Simulation summary

compound	space group	system	theory	remark	average defect scattering rate of 2 THz phonons from the force-constant difference alone [ns⁻¹]	average defect scattering rate of 3 THz phonons from the force-constant difference alone [ns⁻¹]	average defect scattering rate of 4 THz phonons from the force-constant difference alone [ns⁻¹]	average defect scattering rate of 6 THz phonons from the force-constant difference alone [ns⁻¹]	average defect scattering rate of 8 THz phonons from the force-constant difference alone [ns⁻¹]	average defect scattering rate of 12 THz phonons from the force-constant difference alone [ns⁻¹]
4H-SiC	P63mc, no. 186	chlorine replacing carbon, 4H polytype, hexagonal (h) C site, charge +3, no free-carrier scattering, 1e20 defects/cm³	r2SCAN + T-matrix and Boltzmann transport	this method missed its lab check on dopants that give free carriers; the defect's scattering is probably a little low	0.13	0.71	2.5	24	150	92